Calculated properties

With DFT (r2SCAN), we obtain for Ni2Rh (Immm) a net magnetic moment μ of 0.87 μB per atom. Calculations on MnNp2I8 (C2/m) with r2SCAN+U+rVV10 yield a net magnetic moment μ of 1.18 μB per atom. Calculations on La5PtZn4 (P4/mmm) with DFT (r2SCAN) yield a net magnetic moment μ of 0.02 μB per atom. Calculations on ZnNiO(AsO4) (Pnma) with r2SCAN+U yield a net magnetic moment μ of 0.12 μB per atom. With DFT (r2SCAN), we obtain for MnCo2Ga4 (P4/mmm) a net magnetic moment μ of 0.00 μB per atom. With DFT (r2SCAN), we obtain for ZnMn3N2 (P63/mmc) a net magnetic moment μ of 0.00 μB per atom. Calculations on Ce2AlVO6 (P21/c) with r2SCAN+U yield a net magnetic moment μ of 0.40 μB per atom. Calculations on La3Co3Zn (Cmcm) with DFT (r2SCAN) yield a net magnetic moment μ of 0.00 μB per atom. Calculations on Li6Gd2UN6 (P-31m) with DFT (r2SCAN) yield a net magnetic moment μ of 0.00 μB per atom. Calculations on V2Co4Ni3 (C2/m) with DFT (r2SCAN) yield a net magnetic moment μ of 0.59 μB per atom. With DFT (r2SCAN), we obtain for Ti2VNiIr2Al2 (P-4m2) a net magnetic moment μ of 0.00 μB per atom. With r2SCAN+U, we obtain for Ni2Te3O7(SeO3) (Pnma) a net magnetic moment μ of 0.00 μB per atom. Calculations on MnZrSe4 (C2/m) with r2SCAN+rVV10 yield a net magnetic moment μ of 0.51 μB per atom. With DFT (r2SCAN), we obtain for Ba3Ag (Immm) a net magnetic moment μ of 0.14 μB per atom. With DFT (r2SCAN), we obtain for MoFeCo6 (P4/mmm) a net magnetic moment μ of 1.24 μB per atom. With DFT (r2SCAN), we obtain for Fe4Rh2Pd5 (C2/m) a net magnetic moment μ of 1.49 μB per atom. Calculations on MgNiRh2B (P4/mmm) with DFT (r2SCAN) yield a net magnetic moment μ of 0.17 μB per atom. Calculations on Ac3MnAlS7 (P63) with DFT (r2SCAN) yield a net magnetic moment μ of 0.00 μB per atom. With DFT (r2SCAN), we obtain for BaRhAsF (P4/nmm) a net magnetic moment μ of 0.10 μB per atom. With DFT (r2SCAN), we obtain for K2PuPd3H12 (R-3m) a net magnetic moment μ of 0.30 μB per atom. With DFT (r2SCAN), we obtain for Na4Pd3RhO8 (C2/m) a net magnetic moment μ of 0.06 μB per atom. With DFT (r2SCAN), we obtain for Tl4CdPu3O12 (Im-3m) a net magnetic moment μ of 0.30 μB per atom. Calculations on Zr2TiGe2 (P4/mbm) with DFT (r2SCAN) yield a net magnetic moment μ of 0.00 μB per atom. Calculations on Ba2RhNpS6 (C2/m) with DFT (r2SCAN) yield a net magnetic moment μ of 0.20 μB per atom. With DFT (r2SCAN), we obtain for Sc2NbSi2 (P4/mbm) a net magnetic moment μ of 0.00 μB per atom. With DFT (r2SCAN), we obtain for Zr3Cu4 (I4/mmm) a net magnetic moment μ of 0.05 μB per atom. With DFT (r2SCAN), we obtain for MgCo2Ga2 (P4/mbm) a net magnetic moment μ of 0.00 μB per atom. With DFT (r2SCAN), we obtain for Gd2YIrAu2In3 (Amm2) a net magnetic moment μ of 0.00 μB per atom. Calculations on double perovskite Ba2CoReO6 with r2SCAN+U yield a net magnetic moment μ of 0.20 μB per atom. With DFT (r2SCAN), we obtain for NaCrAsO (Pmma) a net magnetic moment μ of 0.51 μB per atom. Calculations on Fr2LiYbBr6 (Fm-3m) with r2SCAN+rVV10 yield a net magnetic moment μ of 0.00 μB per atom. Calculations on TaNiIrZn (F-43m) with DFT (r2SCAN) yield a net magnetic moment μ of 0.00 μB per atom.